First-principles data

Formula; Space group; Case; Theory; Remark; Result; measured
Ru3MoTi4; P4/mmm; -; DFT-PBEsol; -; average volume per atom 14.4 Å³/atom; -
Al5Pt2Ti; I4/mmm; -1.2% [100] uniaxial strain; DFT-PBEsol; -; "D(E) averaged from about 0.2 eV below to about 0.2 eV above E_F 0.305 states/eV per atom; strain energy 1.187 meV/atom; uniaxial stress (tension positive) -2.178 GPa"; -
SnSe2; P21/c; -; SG4; doubtful: it includes the strain energy of another functional's geometry; ΔE_f -0.27 eV per atom; SnSe2 (P-3m1): formation enthalpy = -0.41919 eV/atom
MnSe; Cmcm; -; DFT-r2SCAN; "not the ground state; doubtful: the gap is so narrow that the bands may be crossed or inverted"; computed bandgap energy 0.10 eV; MnSe (NaCl type, Fm-3m): band gap = 2.5 eV